| Compound | Space group | Theory | Result |
|---|---|---|---|
| Ca2MgPd | P4/mmm | r²SCAN | number of electrons in occupied 4d states per Pd atom 9.7; occupied Pd 4d band center relative to the Fermi level -2.86 eV |
| Sc2ZrPt | Cmcm | r²SCAN | total spin mag. moment incl. SO coupling 0.20 μB per formula unit |